hybrid DFT (HSE06) gives an O vacancy with one H 2.7 Å away (charge 0; as H on metal; the missing O was bonded to 1 In, 1 Ga and 1 Zn; the metals nearest to the vacant site are In at 2.0 Å, Zn at 2.1 Å, Zn at 2.3 Å, Zn at 3.1 Å and In at 3.2 Å) in amorphous InGaZnO₄ (a-InGaZnO₄) (remark: not checked against measurements; a learned potential made the glass; the structure isn't a minimum in HSE06; it may ionize in a larger cell) an energy relative to the average of the two neighboring charge states (positive if this form is never stable) of 0.59 eV.